Calculated properties

compound, symmetry, case, method, remark, result
A15 Nb3Pt, Pm-3n, "-3% biaxial strain in the (110) plane, other dimensions held", r2SCAN meta-GGA, -, mean distance to the nearest neighbour 2.602 Å; shortest distance from Pt to its first shell of neighbours 2.814 Å; longest distance from Pt to its first shell of neighbours 2.871 Å
ScTaCoSi2, C2/m, "+2% biaxial strain in the (010) plane, other dimensions held", r2SCAN meta-GGA, -, mean distance to the nearest neighbour 2.431 Å; shortest distance from Sc to its first shell of neighbours 2.663 Å; longest distance from Sc to its first shell of neighbours 3.459 Å
Au2GaSe3, Cc, on the lattice of Au2GaTe3, DFT (PBEsol), -, mean distance to the nearest neighbour 2.503 Å; mean distance from the Se site to its 4 nearest neighbours 2.718 Å
Lu6TaO12, R-3, on the lattice of Sc6TaO12, DFT (PBEsol), -, mean distance to the nearest neighbour 2.033 Å; mean distance from the Lu site to its 6 nearest neighbours 2.155 Å
rhombohedral Ba2BiSbO6, -, "+1% biaxial strain in the (0001) plane, other dimensions held", HSE06 hybrid DFT, -, mean distance to the nearest neighbour 2.196 Å; shortest distance from Ba to its first shell of neighbours 2.780 Å; longest distance from Ba to its first shell of neighbours 2.780 Å
Mn3Fe3PtCo, P4mm, "+1.5% biaxial strain in the (001) plane, other dimensions held", DFT (PBEsol), doubtful, mean distance to the nearest neighbour 2.456 Å; shortest distance from Fe to its first shell of neighbours 2.457 Å; longest distance from Fe to its first shell of neighbours 2.605 Å
CaSO4 (calcium sulphate), I41/a, on the lattice of CaSeO4, DFT (PBEsol), -, mean distance to the nearest neighbour 1.671 Å; mean distance from the S site to its 4 nearest neighbours 1.496 Å
ScAs (scandium arsenide), Pm-3m, on the lattice of ScSb, r2SCAN meta-GGA, -, mean distance to the nearest neighbour 3.140 Å; mean distance from the As site to its 8 nearest neighbours 3.140 Å
VCu2Ge, I4/mmm, "+2% uniaxial strain along [110], other dimensions held", r2SCAN meta-GGA, -, mean distance to the nearest neighbour 2.535 Å; shortest distance from Ge to its first shell of neighbours 2.535 Å; longest distance from Ge to its first shell of neighbours 2.707 Å
LaAlO, P4/nmm, "+2% biaxial strain in the (001) plane, other dimensions held", r2SCAN meta-GGA, -, mean distance to the nearest neighbour 2.581 Å; shortest distance from Al to its first shell of neighbours 3.006 Å; longest distance from Al to its first shell of neighbours 3.006 Å
FeB, Pnma, spins up-down-up-down, DFT (PBEsol), -, mean distance to the nearest neighbour 1.955 Å
Heusler MnCo2Ge, -, "+1.6% biaxial strain in the (001) plane, other dimensions held", r2SCAN meta-GGA, -, mean distance to the nearest neighbour 2.489 Å; shortest distance from Ge to its first shell of neighbours 2.489 Å; longest distance from Ge to its first shell of neighbours 2.489 Å
Ca3Ga3Si2SbO14, P321, "+3% biaxial strain in the (0001) plane, other dimensions held", HSE06 hybrid DFT, -, mean distance to the nearest neighbour 1.838 Å; shortest distance from Ga to its first shell of neighbours 1.849 Å; longest distance from Ga to its first shell of neighbours 1.878 Å
WMo3VC5, Amm2, "+2% uniaxial strain along [001], other dimensions held", r2SCAN meta-GGA, -, mean distance to the nearest neighbour 2.187 Å; shortest distance from W to its first shell of neighbours 2.193 Å; longest distance from W to its first shell of neighbours 2.204 Å
ZrCo2Ge3, I4/mmm, "-3% biaxial strain in the (001) plane, other dimensions held", r2SCAN meta-GGA, -, mean distance to the nearest neighbour 2.345 Å; shortest distance from Co to its first shell of neighbours 2.217 Å; longest distance from Co to its first shell of neighbours 2.305 Å
Ag2CoI4, P-42m, spins up-up-down, rVV10, -, mean distance to the nearest neighbour 2.721 Å
α-copper indium diselenide, -, +3.6% shear strain between [001] and [100], r2SCAN meta-GGA, -, mean distance to the nearest neighbour 2.468 Å; shortest distance from Cu to its first shell of neighbours 2.419 Å; longest distance from Cu to its first shell of neighbours 2.430 Å
Ti8CoZn3, P4/mmm, +3% shear strain between [110] and [001], r2SCAN meta-GGA, -, mean distance to the nearest neighbour 2.667 Å; shortest distance from Zn to its first shell of neighbours 2.710 Å; longest distance from Zn to its first shell of neighbours 3.000 Å
Ga3Al2P4As, R3m, on the lattice of Ga3Al2P4Sb, r2SCAN meta-GGA, -, mean distance to the nearest neighbour 2.412 Å; mean distance from the As site to its 4 nearest neighbours 2.461 Å
ZrGaMg2, I4/mmm, on the lattice of ZrGaAl2, r2SCAN meta-GGA, -, mean distance to the nearest neighbour 2.765 Å; mean distance from the Mg site to its 12 nearest neighbours 2.924 Å
Cd5S3Te2, Imm2, "+1.5% biaxial strain in the (010) plane, other dimensions held", HSE06 hybrid DFT, -, mean distance to the nearest neighbour 2.627 Å; shortest distance from Cd to its first shell of neighbours 2.561 Å; longest distance from Cd to its first shell of neighbours 2.852 Å
In3BAs4, Cm, -, r2SCAN meta-GGA, -, mean distance to the nearest neighbour 2.365 Å; lattice constant a 13.55 Å; lattice constant b 4.070 Å; lattice constant c 7.146 Å; β of the conventional cell 98.94 °; mean distance from the In site to its 4 nearest neighbours 2.623 Å
FeRh3Al2, P4/mmm, "-2.4% biaxial strain in the (001) plane, other dimensions held", DFT (PBEsol), -, mean distance to the nearest neighbour 2.516 Å; shortest distance from Al to its first shell of neighbours 2.502 Å; longest distance from Al to its first shell of neighbours 2.535 Å
HfCuIn, P-62m, "+1.5% biaxial strain in the (0001) plane, other dimensions held", r2SCAN meta-GGA, -, mean distance to the nearest neighbour 2.711 Å; shortest distance from Hf to its first shell of neighbours 2.890 Å; longest distance from Hf to its first shell of neighbours 3.589 Å